formula & symmetry & system & theory & remark & result \\
\hline
Hf$_{3}$ZrCN$_{3}$ & R3m, no. 160 & under uniaxial strain of -0.5% in the [0001] direction & DFT (PBE) & - & electronic density of states near the Fermi level (within about 0.2 eV) 0.290 states/eV per atom; energy relative to the unstrained structure 0.389 meV per atom; uniaxial stress (tension positive) -1.849 GPa \\
LuYFe4 & F-43m & - & DFT (PBE) & - & electronic density of states near the Fermi level (within about 0.2 eV) 0.976 states/eV per atom; spin polarization near E$_{F}$ -2.20 %; maximum local spin moment 1.877 Bohr magnetons \\
ReSSe & - & sheet & DFT (PBE) & - & electronic density of states near the Fermi level (within about 0.2 eV) 0.686 states/eV per atom; mean 2D Young's modulus 91.09 N/m \\
AgMnAs & P4/nmm, no. 129 & - & DFT (PBE) & doubtful & electronic density of states near the Fermi level (within about 0.2 eV) 0.314 states/eV per atom \\
CoPdSi$_{2}$ & P2$_{1}$, no. 4 & (100) plane strained biaxially by +1% & DFT (PBE) & - & electronic density of states near the Fermi level (within about 0.2 eV) 0.426 states/eV per atom; energy relative to the unstrained structure 1.639 meV per atom; average of the two in-plane principal stresses (tension taken as positive) 1.955 GPa \\
RuAlN & P4/nmm, no. 129 & - & BLYP & - & electronic density of states near the Fermi level (within about 0.2 eV) 0.363 states/eV per atom \\
Mo$_{3}$Al$_{5}$ & P4/mmm, no. 123 & +3% [110]/[001] shear strain & DFT (PBEsol) & - & electronic density of states near the Fermi level (within about 0.2 eV) 0.693 states/eV per atom \\
AuAlTe$_{2}$ & R$\bar{3}$m, no. 166 & - & r2SCAN meta-GGA & - & electronic density of states near the Fermi level (within about 0.2 eV) 0.390 states/eV per atom; ⟨v$_{F}$⟩ 7.273 10⁵ m/s \\
ordered Mg$_{0.5}$Zn$_{0.5}$Cu$_{3}$ & P4/mmm, no. 123 & (110) plane strained biaxially by -1.6% & r2SCAN meta-GGA & - & electronic density of states near the Fermi level (within about 0.2 eV) 0.278 states/eV per atom; energy relative to the unstrained structure 5.158 meV per atom; average of the two in-plane principal stresses (tension taken as positive) -3.903 GPa \\
NbTiS$_{4}$ & P$\bar{6}$m2, no. 187 & - & DFT-LDA & - & electronic density of states near the Fermi level (within about 0.2 eV) 0.564 states/eV per atom \\
MoNbAl$_{6}$ & C2/m, no. 12 & - & DFT (PBE) & - & electronic density of states near the Fermi level (within about 0.2 eV) 0.410 states/eV per atom \\
rock-salt NbC & Fm-3m & - & DFT (PBE) & - & electronic density of states near the Fermi level (within about 0.2 eV) 0.373 states/eV per atom; ⟨v$_{F}$⟩ 8.012 10⁵ m/s \\